{"compound": "S3SeZn4", "space_group": "P-43m, cubic", "system": "Pd substitutional on Zn, alloy with ordered site occupancies", "method": "r²SCAN", "remark": "this charge state isn't settled", "distance between Pd and its nearest neighbor S in the +1 charge state [Å]": 2.39, "distance of the Pd atom from the lattice site, charge +1 [Å]": 0.05}